DFT results

SiO2/Si(001), Si atom (bonded to 4 Si at 2.35 to 2.37 Å; 2.0 Å into the Si from the interface) in a stack | DFT-HSE06 (remark: one small model of the interface) | ground-state Si partial charge from intrinsic atomic orbitals -0.06 e